Crystal, Symmetry, Case, Functional, Remark, Result
a single Nb adatom on bare TiN(100), -, -, transition-state theory on rev-vdW-DF2 with r2SCAN+rVV10's prefactor, the same calculation in r2SCAN+rVV10 missed its lab check on barriers; the program warned about an electronic state, hop frequency per pathway in the easiest direction at 25 °C 4.1e+07 s⁻¹; hop frequency per pathway in the easiest direction at 100 °C 3.7e+08 s⁻¹; hop frequency per pathway in the easiest direction at 250 °C 4.4e+09 s⁻¹; hop frequency per pathway in the easiest direction at 400 °C 1.7e+10 s⁻¹
a free-standing (101) film of 3 cation layers cut from tetragonal (P42/nmc) Hf0.5Zr0.5O2, -, "indexed on a 3.6 × 3.6 × 5.2 Å cell, Hf and Zr in alternate planes, bare", r2SCAN+rVV10, not checked against measurements; it may have no barrier to the lower form; only metastable, average bond length of 3-fold coordinated O at the surface with the lower vacuum level 2.23 angstrom; average Bader charge of O bonded to 3 cations at the surface with the lower vacuum level -1.34 e; average bond length of 4-fold coordinated O at the surface with the lower vacuum level 2.20 angstrom; average Bader charge of O bonded to 4 cations at the surface with the lower vacuum level -1.34 e
SiMe3(NMe2) adsorbed on bare monoclinic HfO2(-111), -, "molecular adsorption, coverage 0.76 nm⁻²", r2SCAN+rVV10, not checked against measurements, adsorption energy (negative if bound) -1.42 eV
zinc-blende indium monophosphide, -, "V_P, net spin moment: 1 μB for charge +2, 0 μB for charge +1", HSE, one charge is never the lowest (negative U); such energies were too low in their lab check, "vertical emission energy for radiative capture of an electron by the defect in charge state +2 0.59 eV; vertical valence-band-to-defect transition energy, initial charge +2 0.76 eV"
a-InGaZnO₄, -, "O atom (bonded to 2 In, 1 Ga and 1 Zn; 2.73 Å from the defect) at an O vacancy (charge 0; the missing O was bonded to 1 In, 2 Ga and 1 Zn; nearest metals Ga at 1.5 Å, Ga at 1.7 Å, Zn at 2.2 Å, In at 2.4 Å and Ga at 3.5 Å)", LAK on r2SCAN geometries, such values missed their lab check; a learned potential made the glass, ¹⁷O QCC (C_Q) -1.82 MHz
rutile SnO2, P42/mnm, "Si migration by the vacancy mechanism, path: the lowest for long-range travel along one line, on Sn's site, paired with a vacancy of Sn, charge -4", HSE, a rival form or path lies close; not checked against measurements, "ΔP_min, lowest principal value of the transition-state elastic dipole tensor less the orientational average of the ground-state one (P > 0 for expansion) -10.5 eV; middle eigenvalue of ΔP = P_saddle − ⟨P_ground state⟩, with ⟨ ⟩ the average over orientations (positive for lattice expansion) 5.3 eV; largest principal value of the saddle-point elastic dipole tensor relative to the orientationally averaged ground-state dipole tensor (positive for lattice expansion) 12.0 eV"
nickel monoaluminide (NiAl), No. 221, "free-standing [110] nanowire (d = 1.15 nm), 36 atoms per unit cell, composition Al₁₈Ni₁₈", PBEsol on rescaled r2SCAN geometries, this method missed its lab check on elements' work functions, work function 4.50 eV
Ge dangling bond bonded to two Si atoms and one Ge atom near the interface between SiO₂ and fully relaxed Si₀.₇₅Ge₀.₂₅(001), -, "1.4 Å into the Si0.75Ge0.25 from interface 1, total charge 0, reaction: Ge• + H2 → Ge-H + H", r²SCAN, "one path at one site in one model; the released atom ends up bonded, not free; the same calculation in HSE06 missed its lab check", "activation energy for the reverse reaction, Ea,r 0.89 eV"
"SiOCH model surface of methylated a-SiO₂ (2.8 Si-CH₃/nm², 1.4 OH/nm²)", -, "TaCl5 adsorbed, 1.45 nm² supercell, gas pressure 10 Pa", transition-state theory on optB88-vdW//r2SCAN+rVV10, not checked against measurements; one patch of a glass that a learned potential made; the slab may have a lower form, "log10 of the equilibrium site occupancy (fraction of sites) by the intact molecule at 250 °C, neglecting reactions -4.8"
Zn in place of one Mo atom in the top plane of the stepped Mo(321) surface, -, -, BEEF-vdW on rescaled rev-vdW-DF2 geometries, the same calculation in rev-vdW-DF2 missed its lab check on pure metals, substitution energy of Zn for Mo relative to bulk Zn and bulk Mo -0.91 eV; segregation energy ΔE_seg referenced to a like site 4.0 Å beneath the surface (negative values favour this site) -1.46 eV
a-Si₃N₄ with 4.3 NH₂ sites and 4.3 NH sites per nm² of surface, -, "C atom (in CH3; bonded to 3 H, and to Si of the surface) of reacted InMe3 (split into C2H6In (on N) and CH3 (on Si)), adsorbate coverage of 0.86 per nm²", r2SCAN on r2SCAN+rVV10 geometries, "one small patch, and a learned potential made the glass; the surface is metastable, as it has a lower form; other products may be lower", "Bader atomic charge q(C) in the electronic ground state -0.73 e; net Bader charge of the core-ionized carbon atom, core-hole charge included -1.42 e; adsorbate Bader electron gain in the core-hole state (overstates charge transfer) 0.22"
gas-phase silylation reaction NbF₅ + Si₂H₆ → Nb(SiH₃)F₄ + SiH₃F, -, -, transition-state theory with Eckart tunneling on PW6B95-D3(BJ)//ωB97X-D3(BJ), "not checked against measurements; part of the path wasn't followed, so the barrier may be higher", log₁₀ of the second-order rate constant (cm³ molecule⁻¹ s⁻¹) in the infinite-pressure limit at 100 °C -26.4; log₁₀ of the second-order rate constant (cm³ molecule⁻¹ s⁻¹) in the infinite-pressure limit at 200 °C -23.9; log₁₀ of the second-order rate constant (cm³ molecule⁻¹ s⁻¹) in the infinite-pressure limit at 300 °C -22.3; log₁₀ of the second-order rate constant (cm³ molecule⁻¹ s⁻¹) in the infinite-pressure limit at 400 °C -21.1